Relaxed structures from a DFT study of one Na atom on free-standing pristine monolayer 1H-WSe2, at 4% biaxial tension

They can include metastable forms and reference structures, such as a clean host or a free molecule. Learned potentials proposed many of the starting structures, and made any amorphous part.

A slab (NaSe54W27, net moment 1 μB), relaxed in r2SCAN+rVV10:
82
Lattice="15.4402 8.9144 0 -15.4402 8.9144 0 0 0 17" pbc="T T F"
Se -5.15 6.935 5.849
Se -3.433 9.901 5.849
Se -0.001 9.9 5.85
Se 3.43 9.902 5.848
Se 6.859 9.906 5.849
Se -1.725 0.996 5.872
Se 1.723 0.995 5.871
Se -6.867 3.965 5.851
Se -3.439 3.965 5.854
Se 0 3.965 5.858
Se 3.437 3.967 5.856
Se 6.866 3.964 5.853
Se -12.008 6.932 5.856
Se -8.58 6.936 5.851
Se -1.718 6.931 5.853
Se 1.716 6.931 5.852
Se 5.148 6.935 5.85
Se 8.578 6.936 5.853
Se 12.005 6.931 5.857
Se -10.288 9.91 5.855
Se -6.861 9.908 5.85
Se 10.286 9.909 5.853
Se -5.146 12.876 5.852
Se -1.718 12.867 5.853
Se 1.714 12.868 5.853
Se 5.144 12.876 5.85
Se 0 15.837 5.869
W -3.457 1.995 7.479
W 0 1.994 7.477
W 3.452 1.994 7.479
W -8.581 4.953 7.469
W -5.153 4.957 7.471
W -1.722 4.953 7.475
W 1.718 4.957 7.475
W 5.153 4.958 7.473
W 8.581 4.953 7.471
W -13.714 7.917 7.476
W -10.292 7.926 7.473
W -6.862 7.927 7.469
W -3.435 7.923 7.469
W 0.001 7.922 7.47
W 3.432 7.923 7.469
W 6.861 7.927 7.469
W 10.288 7.929 7.474
W 13.713 7.916 7.476
W -8.571 10.898 7.472
W -5.146 10.895 7.47
W -1.717 10.886 7.471
W 1.715 10.886 7.47
W 5.144 10.894 7.467
W 8.57 10.898 7.471
W -0.002 13.84 7.477
W -3.433 13.86 7.474
W 3.43 13.862 7.472
Se -1.737 1.002 9.079
Se 1.735 1 9.081
Se -6.869 3.966 9.088
Se -3.444 3.975 9.094
Se 0 3.975 9.094
Se 3.44 3.976 9.094
Se 6.867 3.965 9.091
Se -11.999 6.926 9.092
Se -8.575 6.933 9.088
Se -5.15 6.938 9.089
Se -1.719 6.936 9.088
Se 1.717 6.938 9.09
Se 5.148 6.939 9.089
Se 8.573 6.935 9.089
Se 11.997 6.926 9.092
Se -10.278 9.907 9.093
Se -6.859 9.906 9.089
Se -3.434 9.9 9.089
Se 0 9.899 9.09
Se 3.432 9.901 9.088
Se 6.856 9.906 9.088
Se 10.275 9.908 9.094
Se -5.148 12.872 9.091
Se -1.723 12.859 9.092
Se 1.72 12.86 9.091
Se 5.147 12.873 9.087
Se 0 15.823 9.08
Na 15.437 8.913 11.152

A slab (NaSe54W27, net moment 1 μB), relaxed in r2SCAN+rVV10:
82
Lattice="15.4402 8.9144 0 -15.4402 8.9144 0 0 0 17" pbc="T T F"
Se -1.716 0.997 5.887
Se 1.724 0.997 5.868
Se -6.868 3.965 5.866
Se -3.438 3.964 5.868
Se 0.005 3.964 5.866
Se 3.436 3.964 5.867
Se 6.864 3.964 5.866
Se -12.005 6.937 5.868
Se -8.578 6.935 5.863
Se -5.149 6.933 5.863
Se -1.716 6.929 5.865
Se 1.716 6.933 5.863
Se 5.145 6.934 5.863
Se 8.572 6.937 5.866
Se 12.002 6.931 5.887
Se -10.29 9.908 5.866
Se -6.862 9.904 5.863
Se -3.432 9.899 5.866
Se -0.002 9.899 5.866
Se 3.43 9.904 5.863
Se 6.857 9.908 5.866
Se 10.282 9.91 5.868
Se -5.147 12.871 5.868
Se -1.716 12.865 5.868
Se 1.714 12.87 5.866
Se 5.142 12.878 5.865
Se 0.004 15.844 5.887
W 0.02 1.993 7.491
W 3.439 1.985 7.489
W -8.583 4.956 7.484
W -5.153 4.957 7.485
W -1.715 4.95 7.485
W 1.719 4.956 7.485
W 5.149 4.956 7.484
W 8.578 4.955 7.486
W -13.707 7.937 7.49
W -10.288 7.926 7.485
W -6.863 7.924 7.482
W -3.434 7.919 7.484
W 0 7.92 7.483
W 3.43 7.924 7.482
W 6.856 7.926 7.485
W 10.271 7.936 7.49
W 13.724 7.924 7.494
W -8.574 10.897 7.484
W -5.149 10.888 7.485
W -1.717 10.886 7.488
W 1.716 10.89 7.484
W 5.141 10.896 7.483
W 8.569 10.9 7.489
W 11.987 10.905 7.49
W -3.43 13.844 7.49
W -0.001 13.843 7.49
W 3.428 13.866 7.485
Se -1.716 1.022 9.093
Se 1.729 1 9.111
Se -6.87 3.969 9.104
Se -3.44 3.974 9.104
Se 0.007 3.974 9.106
Se 3.437 3.969 9.104
Se 6.863 3.963 9.102
Se -11.996 6.934 9.103
Se -8.576 6.935 9.103
Se -5.15 6.935 9.103
Se -1.716 6.931 9.102
Se 1.717 6.936 9.103
Se 5.143 6.935 9.103
Se 8.563 6.934 9.106
Se 11.981 6.918 9.093
Se -10.285 9.907 9.104
Se -6.863 9.902 9.103
Se -3.435 9.895 9.104
Se 0.001 9.896 9.103
Se 3.43 9.902 9.102
Se 6.852 9.908 9.104
Se 10.277 9.913 9.11
Se -5.154 12.864 9.104
Se -1.716 12.859 9.11
Se 1.721 12.863 9.105
Se 5.144 12.877 9.102
Se 0.026 15.832 9.092
Na 13.723 7.924 11.137

A slab (NaSe54W27, net moment 1 μB), relaxed in r2SCAN+rVV10:
82
Lattice="15.4402 8.9144 0 -15.4402 8.9144 0 0 0 17" pbc="T T F"
Se -6.847 3.954 5.867
Se -3.422 3.956 5.869
Se 0.02 3.956 5.887
Se 3.46 3.955 5.868
Se -8.562 6.924 5.867
Se -5.132 6.925 5.868
Se -1.701 6.923 5.869
Se 1.741 6.923 5.866
Se 5.171 6.923 5.866
Se 8.601 6.923 5.864
Se -13.7 9.888 5.888
Se -10.269 9.896 5.869
Se -6.842 9.894 5.864
Se -3.412 9.892 5.863
Se 0.021 9.888 5.866
Se 3.452 9.893 5.863
Se 6.881 9.894 5.862
Se 10.308 9.897 5.865
Se 13.739 9.89 5.887
Se -8.554 12.866 5.866
Se -5.126 12.863 5.862
Se -1.695 12.858 5.866
Se 1.735 12.859 5.868
Se 5.166 12.864 5.864
Se -3.41 15.83 5.867
Se 0.022 15.824 5.869
Se 3.45 15.83 5.868
W -3.433 1.981 7.49
W 0.02 1.969 7.495
W -8.562 4.942 7.485
W -5.135 4.946 7.489
W 5.175 4.944 7.489
W -1.717 4.95 7.491
W 1.756 4.952 7.49
W -10.277 7.912 7.487
W -6.846 7.916 7.485
W -3.416 7.917 7.486
W 0.022 7.909 7.486
W 3.455 7.916 7.485
W 6.885 7.915 7.482
W 10.314 7.914 7.484
W -11.971 10.896 7.491
W -8.551 10.885 7.485
W -5.127 10.883 7.483
W -1.697 10.878 7.484
W 1.737 10.879 7.484
W 5.167 10.883 7.482
W 8.592 10.885 7.484
W -3.412 13.847 7.484
W 0.019 13.845 7.489
W 3.452 13.849 7.486
W -6.838 13.856 7.483
W -1.694 16.803 7.49
W 1.736 16.802 7.492
Se -3.427 3.957 9.111
Se 0.02 3.981 9.094
Se 3.465 3.959 9.111
Se -8.56 6.922 9.103
Se -5.133 6.929 9.105
Se -1.703 6.933 9.105
Se 1.744 6.932 9.106
Se 5.173 6.928 9.103
Se 8.599 6.922 9.101
Se -13.679 9.877 9.095
Se -10.26 9.894 9.105
Se -6.839 9.895 9.104
Se -3.414 9.895 9.104
Se 0.021 9.89 9.103
Se 3.454 9.895 9.103
Se 6.879 9.893 9.102
Se 10.298 9.893 9.104
Se 13.716 9.877 9.093
Se -8.548 12.867 9.104
Se -5.127 12.862 9.102
Se -1.699 12.855 9.104
Se 1.738 12.855 9.105
Se 5.167 12.861 9.104
Se 8.588 12.866 9.104
Se -3.418 15.823 9.102
Se 0.019 15.818 9.111
Se 3.457 15.823 9.108
Na 0.026 1.972 11.138
